r2SCAN+D3(BJ) gives AlNbO₄ (I4₁md) an energy of formation of -3.06 eV/atom.
AM05 gives CaCo₂BP (I4mm) a density of states within about 0.4 eV of the Fermi level of 0.451 states/eV per atom.
HSE12 gives a (110) slab of Pd₂NiAu (P4/mmm) (film thickness 7.9 Å) a calculated band gap of 0.00 eV.
r2SCAN predicts that the (010) surface of NaBi2NbO6 (P21/c) (6.0 Å film) has a surface energy of 0.55 J/m2.
HSE06 predicts that the (101) surface of Fe2Ge (I4/mmm) (11.3 Å film) has a calculated band gap of 0.00 eV.
HSE06 predicts that a (001) film of CaInF6 (about 13 Å thick, with Cl for the outermost F) has a work function of 9.19 eV.
HISS+SOC gives the (11-20) surface of YAuSi (P63mc) (4.3 Å film) an electron affinity of 3.65 eV.
r2SCAN+SOC predicts that a (110) slab of ZrRuRhGa (F4̄3m) (film thickness 8.8 Å) (remark: doubtful: it includes the strain energy of another functional's geometry) has a surface energy of 2.11 J/m2.
HSE06 predicts that neutral antisite Bi on the Tl sublattice (site 1 of 2) in LaTl₂BiSe₄ (P2/m) (calculated in a cell of 32 atoms) has a calculated widest gap near the Fermi level of 0.601 eV and a calculated gap between filled and empty levels of 0.000 eV.
PBEsol predicts that ZnCr2Se4 (Fd-3m) has a volume of 20.2 Å³/atom.
r2SCAN+SOC predicts that the (100) surface of TaZn8 (I4/mmm) (16.3 Å film) has a density of states within about 0.2 eV of the Fermi level of 0.349 states/eV per atom.
PBEsol gives Pt8Cu3Ag (P-4m2) (remark: doubtful) a density of states within about 0.4 eV of the Fermi level of 0.440 states/eV per atom.
PBEsol predicts that O substituting for C in 211 MAX phase Nb₂AlC (1/8 substitution) has a density of states within about 0.4 eV of the Fermi level of 0.385 states/eV per atom.
r2SCAN gives neutral antisite Mo on the W sublattice in B2 W₀.₅Mo₀.₅ (calculated in a cell of 32 atoms) a mean outward shift of the defect site's first shell of neighbours of -0.002 Å and a largest shift of a host atom of 0.002 Å.
r2SCAN predicts that a neutral Ca-site vacancy in CaMg₂PAs (P3m1) (calculated in a cell of 45 atoms) (remark: doubtful: the moment doesn't fit the electron count, so bands are partly filled on this k-mesh) has a calculated widest gap near the Fermi level of 1.776 eV and a calculated gap between filled and empty levels of 0.000 eV.
MS0 gives NbAuAl (I4mm) (remark: doubtful: it includes the strain energy of another functional's geometry) an energy of formation of -0.43 eV/atom.
r2SCAN gives a neutral Ti-site vacancy in TiCoAl (Cmcm) (supercell size: 36 atoms, reference: pure elements) a defect formation energy of 2.92 eV.
HSE06 predicts that the (110) surface of Ti2TaMn (P4/mmm) (12.6 Å film) has a work function of 4.47 eV.
HSE06+D3(BJ) gives a neutral S vacancy (site 2 of 4) in InGa3S4 (R3m) (32-atom cell) a calculated widest gap near the Fermi level of 1.330 eV and a calculated gap between filled and empty levels of 1.330 eV.
r2SCAN predicts that a neutral Ca-on-Y antisite in CaYIr2Ga (C2) (35-atom cell) has a density of states within about 0.4 eV of the Fermi level of 0.461 states/eV per atom.
HSE06 gives a (100) slab of BaCu₂HfSe₄ (I222) (film thickness 12.6 Å) a calculated band gap of 2.25 eV.
rVV10 gives C substituting for N in ZnN₂F₂ (C2/m) (1/14 substitution) a net spin moment of the cell of 1 μB and a largest spin moment on one atom of 0.178 μB.
r2SCAN predicts that Y3LuCu4C4 (I-42m) has a density of states within about 0.4 eV of the Fermi level of 0.299 states/eV per atom and an energy of mixing from YCuC and LuCuC in the P42/mmc structure of 1.410 meV/atom.
r2SCAN gives CaAg2Ge2 (I4/mmm) a density of states within about 0.4 eV of the Fermi level of 0.304 states/eV per atom.